First-principles data

Within GGA-PBEsol, ordered Na0.6Li0.4F [R-3m] (+4.5% [0001] uniaxial strain) is found to have an atomic volume of 10.9 Å³ per atom.

BaCaTi2O6 [P4/mmm] (-2.4% biaxial strain in the (110) plane) was studied in DFT-LDA, where its strain energy per atom equals 18.27 meV atom⁻¹ and its half-trace of the in-plane stress tensor (compression negative) equals -10.70 GPa.

Within GGA-PBEsol, NaTa3O8 [Pmmn] (+1.2% [010] uniaxial strain) is found to have a distance from Ta to its farthest first-shell neighbor of 2.030 Å and a mean lateral strain ε_lat of -0.357 %.

PtCoGeSi [Pmn21] was studied in PET-OMat-S (machine-learned potential), where its lowest zone-center optical phonon frequency (negative if imaginary) equals 76.67 cm^-1.

ordered Sn0.75Si0.25C [P-43m] was studied in DFT-LDA, where its electron effective mass equals 3.49 m_0.

Within r²SCAN, fcc Co (remark: doubtful) is found to have a D(E) averaged from about 0.4 eV below to about 0.4 eV above EF of 2.116 states/eV per atom.

Within DFT-LDA, Fe3Mn [R-3m] is found to have a density ρ of 8.942 g cm⁻³, a nearest-neighbor distance averaged over all atoms of 2.360 Å, a lattice constant a of 7.787 Å, a lattice parameter c of 2.360 Å and an average distance from the Mn site to its 8 nearest neighbors of 2.376 Å.

wurtzite GeC [P63mc] (at a pressure of 1.5 GPa) was studied in r2SCAN+D3(BJ), where its atomic volume equals 11.8 Å³ per atom.

Within HSEsol, SnSi2O6 [C2] ((010) plane strained biaxially by -2.4%) is found to have a calculated minimum vertical band gap of 5.273 eV.

Within GGA-PBEsol, C14 TiMn2 is found to have a D(E) averaged from about 0.4 eV below to about 0.4 eV above EF of 1.289 states/eV per atom.

Within GGA-PBE, AsTe [Fm-3m] (+1% biaxial strain in the (111) plane) is found to have an atomic volume of 26.3 Å³ per atom.

Fe7Co4Ni3 [P4/mmm] (at 16 GPa) was studied in MEAM (force field), where its atomic volume equals 10.8 Å³ per atom.

zinc-blende ZnS [F-43m] was studied in PBEsol0, where its calculated minimum vertical band gap equals 3.828 eV. In experiments on it, the band gap is 3.68 eV (zinc blende, direct, bulk).

Within GGA-PBE, SiGe7 [Pmm2] is found to have a distance from Si to its farthest first-shell neighbor of 2.457 Å.

NaZn2Ge2 [I4/mmm] (-1% uniaxial strain along [001]) was studied in GGA-PBEsol, where its lowest zone-center optical phonon frequency (negative if imaginary) equals 47.63 cm^-1.

Pb3ZrTi2O9 [P4mm] was studied in GGA-PBE, where its lattice constant a equals 3.916 Å, its lattice parameter c equals 14.13 Å, its density ρ equals 7.298 g cm⁻³, its nearest-neighbor distance averaged over all atoms equals 2.034 Å, its minimum first-shell coordination distance d_min of Pb equals 2.491 Å and its distance from Pb to its farthest first-shell neighbor equals 2.515 Å.

Within mBJ, Bi2Te3 [R-3m] is found to have a calculated bandgap energy of 0.53 eV. When it is measured, the band gap is 0.14 eV (298 K, indirect).

Within GGA-PBE, ordered W0.5Mo0.5O3 [P4mm] is found to have an E_form of -2.06 eV/atom.

WMo2VS8 [P-6m2] was studied in SevenNet-l3i5 (machine-learned potential) (remark: doubtful: it includes the strain energy of another functional's geometry), where its E_form equals -0.84 eV/atom.

Within GGA-PBEsol, CaSi2 [P4132] is found to have a bulk elastic modulus of 67 GPa.

AlB3N2P2 [R3m] was studied in GFN1-xTB (tight binding), where its G_Hill equals 95.53 GPa, its E_Hill equals 242.1 GPa, its elastic stiffness coefficient c11 equals 292.6 GPa, its elastic stiffness coefficient c12 equals 133.5 GPa, its elastic stiffness coefficient c13 equals 84.17 GPa and its elastic stiffness coefficient c33 equals 371.1 GPa.

Within MACE-MPA-0 (machine-learned potential), Cd2SbI [R-3m] (remark: without LO-TO splitting) is found to have a maximum zone-center phonon frequency (no LO-TO splitting) of 94 cm^-1.

Within GGA-PBEsol, Cs3HoBr6 [Fm-3m] is found to have a calculated bandgap energy of 0.79 eV.

Within r²SCAN, InSc3O6 [Pm] is found to have an E_form of -3.23 eV/atom.